At the PBE+D3(BJ) level, GaB5N4P2 (space group Cm) (at 0.5 GPa) shows a unit-cell edge length a of 14.66 Å, a cell length b of 2.805 Å, a unit-cell parameter c of 8.881 Å, a density of 2.768 g/cm^3, an average nearest-neighbor distance ⟨dNN⟩ of 1.571 Å and a minimum first-shell coordination distance d_min of Ga of 1.818 Å.